{"compound": "Al4PtRu3", "space_group": "Pmmm", "system": "gallium substitutional on aluminum (next to 6 Al, 2 Pt and 6 Ru), 1 of 16 replaced", "method": "PET-OMAD-S (machine-learned potential)", "substitutional energy [eV]": 0.70}
{"compound": "Pt2W", "space_group": "Immm", "system": "indium substitutional on tungsten, 1 of 9 replaced", "method": "LDA", "remark": "doubtful: it includes the strain energy of another functional's geometry", "substitutional energy [eV]": 0.70}
{"compound": "ZrBi2SrO6", "space_group": "R3", "system": "antimony substitutional on bismuth (site 2 of 2), 1 of 8 replaced", "method": "LDA", "remark": "doubtful: it includes the strain energy of another functional's geometry", "substitutional energy [eV]": 0.42}
{"compound": "USeO5", "space_group": "P21/m", "system": "nitrogen substitutional on oxygen (site 1 of 3), 1 of 20 replaced", "method": "HSE06+D3(BJ)", "remark": "doubtful: it includes the strain energy of another functional's geometry", "substitutional energy [eV]": 4.60}
{"compound": "Al4NPAs2", "space_group": "Pmm2", "system": "oxygen substitutional on nitrogen, 1 of 4 replaced", "method": "HSE06", "remark": "doubtful: it includes the strain energy of another functional's geometry", "substitutional energy [eV]": -2.45}
{"compound": "AlGa2InSb4", "space_group": "I-42m", "system": "silicon substitutional on aluminum, 1 of 5 replaced", "method": "r2SCAN", "remark": "doubtful", "substitutional energy [eV]": 1.33}
{"compound": "Bi2Sb4STe8", "space_group": "P1", "system": "As substituting for Bi (next to 2 S and 4 Te), 1 in 4", "method": "HSE06+D3(BJ)", "remark": "doubtful: it includes the strain energy of another functional's geometry", "substitutional energy [eV]": 0.89}
{"compound": "SnTi3", "space_group": "I4/mmm", "system": "niobium substitutional on titanium (site 1 of 2), 1 of 27 replaced", "method": "PET-OMat-S (machine-learned potential)", "substitutional energy [eV]": 0.38}